DFT results

At the transition-state theory on rev-vdW-DF2//r2SCAN+rVV10 level, the reaction Mo(CO)6 → Mo(CO)5* + CO at a full inhibitor layer of 2,2,6,6-tetramethyl-3,5-heptanedione (enol) (bound by Hthd + OH* → C11H19O2* + H2O; 1.4 per nm²), less one molecule per cell, on amorphous SiO2 with 4.1 OH/nm² (1.45 nm² periodic slab, gas held at 10 Pa) (remark: not checked against measurements; from a constrained structure, not a true saddle; one patch of a glass that a learned potential made; the slab has a lower form; with estimated vibrations) shows a log10 of the net rate per site in s⁻¹, ignoring competing reactions (150 °C) of -9.9, a log10 of the net rate per site in s⁻¹, ignoring competing reactions (250 °C) of -8.1 and a log10 of the net rate per site in s⁻¹, ignoring competing reactions (350 °C) of -6.8.